{"compound": "(010) monoclinic Cd₃Te₂Se surface", "space_group": "#9", "system": "terminated by Cd₂TeSe over Cd, from the bulk band edges", "method": "r²SCAN+rVV10", "E_vac − E_VBM [eV]": 5.63}
{"compound": "monoclinic ZrSi₂O₆", "space_group": "#15", "system": "N_O defect, Wyckoff position 8f (0.12, 0.06, 0.64)", "method": "r²SCAN with HSE06 band edges", "number of unpaired electrons per defect of charge +1": 2, "number of unpaired electrons per defect of charge 0": 1, "number of unpaired electrons per defect of charge -1": 0.00}
{"compound": "rhombohedral magnesium aluminum sulfide (MgAl₂S₄)", "space_group": "#166", "system": "V_Al defect", "method": "DFT-HSE06", "remark": "further charges may be stable", "(+1/−1) defect level above the top of the valence band [eV]": 0.96, "(+1/−1) defect level below the bottom of the conduction band [eV]": 2.02, "(−1/−3) defect level above the top of the valence band [eV]": 1.69, "(−1/−3) defect level below the bottom of the conduction band [eV]": 1.29}
{"compound": "monoclinic strontium yttrium aluminum oxide (Sr₆Y₂Al₄O₁₅)", "space_group": "#5", "system": "N_O defect, on the 2a site, fractional coordinates 0, 0.5, 0", "method": "DD-RSH-CAM", "(+1/0) defect level above the top of the valence band [eV]": 2.68, "donor ionization energy (+1/0) [eV]": 4.79, "acceptor ionization energy (0/−1) [eV]": 3.56, "(0/−1) defect level below the bottom of the conduction band [eV]": 3.90}
{"compound": "chalcopyrite CuAlTe₂", "system": "V_Te defect", "method": "DD-RSH-CAM", "remark": "further charges may be stable", "(+2/0) defect level above the top of the valence band [eV]": 0.27, "(+2/0) defect level below the bottom of the conduction band [eV]": 2.31, "(0/−2) defect level above the top of the valence band [eV]": 1.58, "(0/−2) defect level below the bottom of the conduction band [eV]": 0.99}
{"compound": "antiperovskite Mn3NiN", "space_group": "Pm-3m", "system": "(110) surface, ending in MnNiN over 2 Mn and, on the other side, ending in 2 Mn over MnNiN", "method": "DFT-r2SCAN", "mean surface energy γ [J/m^2]": 1.78, "mean direction-averaged surface stress (tensile positive) [N/m]": 1.3}
{"compound": "(101) Ruddlesden-Popper Sr₂FeO₄ surface", "system": "terminated by FeO over O and, on the other side, terminated by O over Sr", "method": "DFT-r2SCAN", "mean surface energy γ [J/m^2]": 1.39, "mean direction-averaged surface stress (tensile positive) [N/m]": 0.2}
{"compound": "(0001) rhombohedral Ti₄C₃N surface", "space_group": "#166", "system": "terminated by half a plane of N over Ti", "method": "DFT-r2SCAN", "work function [eV]": 5.17}
{"compound": "orthorhombic barium vanadium nitride (Ba₂VN₃)", "space_group": "#64", "system": "K_Ba defect, 8f site at (0, 0.06, 0.15), most favorable growth conditions for the defect", "method": "r²SCAN with HSE06 band edges", "remark": "further charges may be stable", "formation energy (charge +1, Fermi level at VBM) [eV]": 2.16, "formation energy (charge 0, Fermi level at VBM) [eV]": 1.24, "formation energy (charge -1, Fermi level at VBM) [eV]": 1.48}
{"compound": "monoclinic KH₃Se₂O₈", "space_group": "#14", "system": "Liᵢ defect, in equilibrium with the host's decomposition products", "method": "r²SCAN with HSE06 band edges", "remark": "further charges may be stable", "defect formation energy with E_F halfway between the VBM and CBM [eV]": 1.26}
{"compound": "kiddcreekite (Cu₆SnWS₈)", "system": "Co_Sn defect", "method": "r²SCAN with HSE06 band edges", "remark": "further charges may be stable", "number of unpaired electrons per defect of charge +1": 0.00, "number of unpaired electrons per defect of charge 0": 1, "number of unpaired electrons per defect of charge -1": 2, "number of unpaired electrons per defect of charge -2": 3}
{"compound": "monoclinic ZrO2", "space_group": "P21/c", "system": "Mg on Zr's site next to a vacancy of O", "method": "DFT-HSE06", "metastable (+1/0) defect level above the top of the valence band [eV]": 0.76, "metastable donor ionization energy (+1/0) [eV]": 4.45}